Simulation summary

* TiRu2Ni (P4/mmm): LDA (remark: without LO-TO splitting) top zone-centre optical mode 269 cm-1
* KAt (F-43m): MS-B86bl mean atomic volume 74.4 Å^3/atom
* PbSrTi2O6 (P4/mmm), at p = 6 GPa: r²SCAN a-axis length 3.887 Å, lattice constant c 7.780 Å, ρ 6.873 g cm⁻³, average nearest-neighbor distance ⟨dNN⟩ 2.100 Å, shortest O–X distance (X in the first shell) 1.933 Å, distance from O to its farthest first-shell neighbor 1.957 Å
* HgPb3Se2Te2 (Cmmm): GFN1-xTB (tight binding) B0 86 GPa
* C12H8O4S4 (C222_1), -2.4% biaxial strain parallel to (001): r²SCAN+D3(BJ) E_strain 3.245 meV per atom, mean in-plane stress (negative in compression) -2.256 GPa
* WPd6Ga (P4/mmm), +2% biaxial strain parallel to (100): MACE-MPA-0 (machine-learned potential) E_strain 8.395 meV per atom, mean in-plane stress (negative in compression) 4.199 GPa
* Pb2CuWO6 (Fm-3m): CHGNet 0.3.0 (machine-learned potential) (remark: without LO-TO splitting) top zone-centre optical mode 826 cm-1
* Cs2InCl5 (P4/mmm), +1% uniaxial strain along [100], other dimensions held: LDA (remark: doubtful) hole effective mass (harmonic mean over directions) 1.859 m_0
* Sb3S4 (R-3m): rVV10 (remark: doubtful: the cell is unstable against strain in DFT) elastic constant C11 48.06 GPa, elastic constant C12 71.95 GPa, elastic constant C13 27.43 GPa, elastic constant C33 37.82 GPa, elastic constant C44 13.60 GPa
* Ruddlesden–Popper Sr3Ru2O7 (I4/mmm): PBEsol total magnetic moment per atom 0.29 μ_B/atom
* Li3TaSe4 (I-42m): PBEsol mean atomic volume 24.6 Å^3/atom
* CrTe2 (C2/m), up-up-down spin configuration: LDA DOS within ~0.4 eV of EF 0.661 states/eV per atom, near-EF spin polarization 17.74 %, maximum spin magnetic moment on a single atom 2.425 μ_B